{"compound": "wurtzite AlN", "space_group": "P63mc", "system": "Ge on Al's site next to O on N's site, charge +1, spin 1/2, about Cs symmetry, nucleus: Al with 4 N at 1.87 to 1.90 Å, 6.31 Å from the atom with the most spin, mean of 2 alike", "method": "r²SCAN on HSE06 geometries", "remark": "this charge is never the stable one", "²⁷Al quadrupolar coupling constant [MHz]": 2.02, "net spin within the atom's Voronoi cell [electrons]": 0.002}
{"compound": "sapphire (aluminium oxide)", "system": "Zr incorporated on the Al sublattice paired with interstitial H, charge -1, spin 1/2, about C1 symmetry, nucleus: Al with 6 O at 1.82 to 1.98 Å, 3.63 Å from the atom with the most spin", "method": "r²SCAN on HSE06 geometries", "²⁷Al quadrupolar coupling constant [MHz]": -3.47, "net spin within the atom's Voronoi cell [electrons]": 0.003}